First-principles data

tetragonal CoPt₂Al (I4/mmm), Ge substituting for Al, 1 out of 8 | r2SCAN | density of states within about 0.4 eV of the Fermi level: 0.282 states/eV per atom | spin polarisation near the Fermi level: -18.67 % | net spin moment of the cell: 17.5 μB | largest spin moment on one atom: 2.025 μB
tetragonal W₄C₃ (I4/mmm) | HSE06 | density of states within about 0.4 eV of the Fermi level: 0.313 states/eV per atom
Sc3HfSn2C2 (P3m1), neutral Sc-on-Hf antisite, 32-atom cell, from the pure elements | PBEsol | formation energy: 0.26 eV
monoclinic Ag₅Cu(010) surface (Cm), 4.2 Å thick film | r2SCAN | surface energy: 1.10 J/m²
In2Al3Ga3P6Sb2 (Cm) | PBEsol | energy of mixing from InGa3P3Sb and InAl3P3Sb in the P3m1 structure: 2.570 meV/atom
tetragonal CoPd₃Ni₄(100) surface (I4/mmm), 9.2 Å thick film | r2SCAN | mean distance to the nearest neighbour: 2.494 Å | distance between the film's outermost nuclei: 7.660 Å | shortest distance between two atoms: 2.391 Å
SnGe2SiO8 (Cmmm), neutral Ge vacancy, 24-atom cell, from the pure elements | SevenNet-l3i5 (machine-learned potential) | formation energy: 10.27 eV
orthorhombic perovskite BaTiO₃, Zr substituting for Ti, with 25% zirconium | HSE06 (remark: doubtful: the cells may differ in a second way, such as a distortion that only some of them made, so their differences needn't come from the stated change) | lattice constant a: 4.060 Å | lattice constant b: 5.735 Å | lattice constant c: 5.749 Å